## amorphous In-Ga oxide (In:Ga = 1:2), O atom (bonded to 2 In and 2 Ga at 1.92 to 2.29 Å), defect-free, quenched sample 7
LAK on r2SCAN geometries results
remark: such values missed their lab check; a learned potential made the glass
¹⁷O quadrupole coupling C_Q (eQV_zz/h): 1.39 MHz

## a-In–Ga–Zn–O with cation ratio In:Ga:Zn = 2:3:1, O atom (bonded to 1 In and 2 Ga; 2.51 Å from the defect) at an O vacancy holding one H (charge -1; as H on metal; the missing O was bonded to 1 In and 2 Ga; nearest metals In at 1.8 Å, Ga at 1.8 Å, Ga at 2.4 Å, Zn at 2.8 Å and In at 2.9 Å)
r2SCAN meta-GGA results
remark: such values missed their lab check; a learned potential made the glass; metals trap two of the electrons, and in HSE06 such forms are almost never as stable as charge +1
¹⁷O quadrupole coupling C_Q (eQV_zz/h): 4.54 MHz
electric-field-gradient (EFG) asymmetry η: 0.88